| compound | symmetry | system | functional | remark | result |
|---|---|---|---|---|---|
| clean a-Al2O3 slab | - | C atom (bonded to H and 2 C; C-C 1.39 Å) of intact adsorbed pyridine, surface coverage 0.90 nm⁻² | r2SCAN ΔSCF on r2SCAN+rVV10 geometries | not checked against measurements; one small patch, and a learned potential made the glass; a bond of the surface opens; less sure, as electrons probably drifted into a level that the hole pulls down | core-level C 1s binding-energy shift (relative to C bonded to H and 2 C in gaseous pyridine, 1.39 and 1.39 Å from its heavy neighbours) 1.40 eV; final-state (screening) part of the C 1s shift (relative to C bonded to H and 2 C in gaseous pyridine, 1.39 and 1.39 Å from its heavy neighbours) -0.86 eV |
| Hf–O bond cleavage in Hf(OH)3-OHf(OH)3 (a cluster model of HfO2) by F⁻ in aqueous solution | - | extra explicit waters: 2, etchant: 1 M, path: new group binds to the metal first | ωB97M-V/C-PCM//B3LYP-D4 | this method missed its lab check; the change with temperature is unreliable; the metal has fewer neighbors than in many solids, so may react far more easily than its film; the metal may hold too few waters; ωB97M-V's barriers on metals are below measured ones; forms with a further bridge, which can be much lower, were left out | log10 of the Eyring rate per bond in s⁻¹ (80 °C, 1 mol/L of etchant) 3.2 |
| sp²-bonded amorphous BN | - | reaction B-N + HBr → B-Br + H-N of one molecule with one B-N bond, 2 typical bonds, averaged | PBE0-D3(BJ) on r2SCAN+rVV10 geometries | barely checked against measurements; the glass is a bond-switching model; probably about 0.2 eV too low, to judge by coupled cluster on molecules; many such bonds gave no path; the molecule may have easier ways to react | transition-state energy (relative to the free gas and the empty glass) 2.51 eV; activation barrier (from the molecule's lowest state beside the bond) 2.35 eV |
| yttrium-doped AlN, rocksalt phase, doping level 25% of cation sites | - | σ = 0, single SQS configuration, Al36Y12N48 | r2SCAN+rVV10 | this method missed its lab check | energy relative to the wurtzite phase 242.2 meV per formula unit |
| clean (111) surface of iridium | - | C atom (in C14H17Ru; bonded to H and 2 C, and to Ir of the surface; one of 2 alike) of reacted Ru(EtCp)2 (split into C14H17Ru (on Ir) and H (on Ir)), surface coverage 0.98 nm⁻² | RPBE ΔSCF on r2SCAN+rVV10 geometries | not checked against measurements; other products may be lower | core-level C 1s binding-energy shift (relative to C bonded to H, 2 C and Ru in gaseous Ru(EtCp)2, a mean over 8 such atoms, after adding the adsorbate-free surface's work function) -0.26 eV |
| diamond-cubic germanium | Fd-3m | defect pair of a Si substitutional and F at an interstitial site, at the measured lattice, charge -1, C3v symmetry, local vibrational mode: the highest of 2, mainly a stretch of Si-F | DFT-r2SCAN | the cell may be too small; may depend on the cell's size and k-points | share of the mode's kinetic energy (on the defect's F) 0.58; share of the mode's kinetic energy (on the defect's Si) 0.38; angle of the motion from a ⟨111⟩ direction (for the defect's F) 0 degrees |
| substitutional Cl on the O site in amorphous In-Zn-O (In:Zn = 1:2) | - | in place of an O atom that was bonded to two Zn (1.96, 2.03 Å) and two In (2.06, 2.46 Å) | DFT-HSE06 | a learned potential made the glass; not checked against measurements; one site in one model; includes a lasting rearrangement of the glass | Fermi level, counted upwards from the conduction band minimum, at which the ion takes two electrons and parts into a neutral O vacancy and a distant ion (charge +1) 0.56 eV |
| H-transfer step from adsorbed CH2C(O)CHC(CH)O to the Rh(100) surface, CH2C(O)CHC(CH)O* → CH2C(O)CHC(C)O* + H* | - | - | r2SCAN+rVV10//rev-vdW-DF2 | not checked against measurements | reaction energy (each species adsorbed separately) -0.04 eV |